{"compound": "MgZn5Se6", "space_group": "P3m1, #156", "method": "SevenNet-0 (machine-learned potential)", "ΔHf [eV/atom]": -0.80}